According to RPBE//rev-vdW-DF2, the reaction CHC* → C2* + H* on Ru(0001) precovered with 3.9 O per nm² (1.02 nm² cell) (remark: not checked against measurements) has a reaction energy at infinite separation of the adsorbed species of 0.84 eV.
According to r²SCAN+rVV10//rev-vdW-DF2, decomposition of surface-bound BH2OC(CH3)(CHC(CH3)(O)) to adsorbed acetylacetonate and adsorbed BH2 on molybdenum (110) (acac: acetylacetonate) (remark: not checked against measurements) has a reaction energy at infinite separation of the adsorbed species of -0.44 eV.